{"compound": "an O vacancy with added 2 F near the interface of GeO2 on Ge(001)", "system": "0.4 Å into the amorphous GeO2 from interface 1", "method": "DFT-HSE06", "remark": "one site in one model; shallow levels aren't counted", "single stable charge state over the full range of EF in the Ge gap [e]": 0.00}
{"compound": "SiO₂/Ge(001) interface with a nearby oxygen vacancy", "system": "z = 5.3 Å into a-SiO₂ (z = 0 at interface 2), bonding neighbors: 2 Si", "method": "DFT-r2SCAN", "remark": "one site in one model; shallow levels aren't counted", "single stable charge state over the full range of EF in the Ge gap [e]": 0.00}
{"compound": "HfO₂/Ge(001) interface with a nearby oxygen vacancy", "system": "0.2 Å into the amorphous HfO2 from interface 2, the lower (001) face of Ge against HfO2, at a site bonded to 2 Ge + 1 Hf", "method": "DFT-HSE06", "remark": "one site in one model; shallow levels aren't counted; includes a wider rearrangement of the stack", "single stable charge state over the full range of EF in the Ge gap [e]": 0.00}